{"formula": "LaCu4GeP2", "sg": "P4/nmm", "case": "anion: P", "xc": "r2SCAN+rVV10", "energy change on hydrolysis to give PH3 [eV per H₂O]": -1.34}
{"formula": "BaMnPF", "sg": "P4/nmm", "case": "anion: P", "xc": "r²SCAN", "energy change on hydrolysis to give PH3 [eV per H₂O]": -0.35}